{"compound": "gaseous Si(SiCl3)Cl", "system": "name: chloro(trichlorosilyl)silicon", "method": "ωB97X-D3(BJ)", "zero point energy (ZPE) [eV]": 0.221, "lowest harmonic wavenumber ν̃_min [cm⁻¹]": 14, "highest harmonic vibrational frequency [cm⁻¹]": 612}
{"compound": "gaseous AsH2(NEt2)⁺", "system": "doublet, cation of: (diethylamino)arsine", "method": "ωB97X-D3(BJ)", "remark": "the ion is at best metastable", "zero point energy (ZPE) [eV]": 4.245}
{"compound": "gaseous Ir(OMe)2", "system": "name: dimethoxoiridium", "method": "ωB97X-D3(BJ)", "remark": "a ground state's spin is unsure", "zero point energy (ZPE) [eV]": 2.278}
{"compound": "gaseous GeH3(OtBu)", "system": "name: (tert-butoxy)germane", "method": "ωB97X-D3(BJ)", "zero point energy (ZPE) [eV]": 4.097}
{"compound": "gaseous BO2⁻", "system": "singlet, anion of: boron dioxide", "method": "ωB97X-D3(BJ)", "zero point energy (ZPE) [eV]": 0.267}
{"compound": "gaseous HfCl4(AsH3)⁺", "system": "doublet, cation of: (arsine)tetrachlorohafnium", "method": "ωB97X-D3(BJ)", "zero point energy (ZPE) [eV]": 0.812}
{"compound": "gaseous IrH2Cl2⁻", "system": "singlet, anion of: dichlorodihydridoiridium", "method": "ωB97X-D3(BJ)", "zero point energy (ZPE) [eV]": 0.458, "lowest harmonic wavenumber ν̃_min [cm⁻¹]": 107, "highest harmonic vibrational frequency [cm⁻¹]": 2478}
{"compound": "gaseous SnBr3I", "system": "name: tribromoiodotin", "method": "ωB97X-D3(BJ)", "zero point energy (ZPE) [eV]": 0.089, "lowest harmonic wavenumber ν̃_min [cm⁻¹]": 55, "highest harmonic vibrational frequency [cm⁻¹]": 298}
{"compound": "gaseous InCl2(OEt)", "system": "name: dichloro(ethoxo)indium", "method": "ωB97X-D3(BJ)", "zero point energy (ZPE) [eV]": 1.979}
{"compound": "gaseous GaH(NEtMe)⁺", "system": "singlet, cation of: (ethylmethylamido)hydridogallium", "method": "ωB97X-D3(BJ)", "zero point energy (ZPE) [eV]": 3.208}
{"compound": "gaseous SF3Br", "system": "name: bromotrifluorosulfur", "method": "ωB97X-D3(BJ)", "zero point energy (ZPE) [eV]": 0.265, "lowest harmonic wavenumber ν̃_min [cm⁻¹]": 169, "highest harmonic vibrational frequency [cm⁻¹]": 859}
{"compound": "gaseous P(tBu)⁺", "system": "doublet, rearranged, cation of: (tert-butyl)phosphorus", "method": "ωB97X-D3(BJ)", "zero point energy (ZPE) [eV]": 3.215}
{"compound": "gaseous GeCpMe3⁺", "system": "doublet, cation of: (cyclopentadienyl)trimethylgermane", "method": "ωB97X-D3(BJ)", "zero point energy (ZPE) [eV]": 5.282}
{"compound": "gaseous Mg(OMe)", "system": "name: methoxomagnesium", "method": "ωB97X-D3(BJ)", "zero point energy (ZPE) [eV]": 1.116, "lowest harmonic wavenumber ν̃_min [cm⁻¹]": 93, "highest harmonic vibrational frequency [cm⁻¹]": 3033}
{"compound": "gaseous ZnF⁺", "system": "singlet, cation of: zinc monofluoride", "method": "ωB97X-D3(BJ)", "zero point energy (ZPE) [eV]": 0.045, "harmonic frequency [cm⁻¹]": 726}
{"compound": "gaseous WF4(OH)", "system": "name: tetrafluoro(hydroxo)tungsten", "method": "ωB97X-D3(BJ)", "zero point energy (ZPE) [eV]": 0.633, "lowest harmonic wavenumber ν̃_min [cm⁻¹]": 135, "highest harmonic vibrational frequency [cm⁻¹]": 3759}